Computed values

We ran transition-state theory on rev-vdW-DF2//r²SCAN+rVV10 on Hf(NO3)4 adsorbed on amorphous Si3N4 with 4.3 NH2 and 4.3 NH per nm² (1.16 nm² cell, gas at 10 Pa) (remark: not checked against measurements; one patch of a glass that a learned potential made; the slab has a lower form) and found that its log10 of the equilibrium fractional coverage by the intact molecule, ignoring reactions (250 °C) is -1.5.